Simulation summary

At the RPBE on rescaled PBEsol geometries level, the palladium impurity atom on the (100) facet of copper (Fm-3m, #225) ((9 -1 1) vicinal without reconstruction, 11.4 Å wide terraces separated by steps running along [011], Pd–Pd spacing 7.6 Å parallel to the steps, with respect to Pd replacing an outermost-layer Cu atom midway between steps) (remark: not checked against measurements) shows a relative energy of the solute on a step-edge Cu lattice site of -0.02 eV, an E_site (solute replacing top-layer Cu at the step foot) of -0.06 eV, an E_site (solute adatom attached to the step, μ_Cu = E_bulk per atom) of 0.29 eV and an energy of the terrace adatom site, with the extra Cu atom at its bulk chemical potential of 0.65 eV.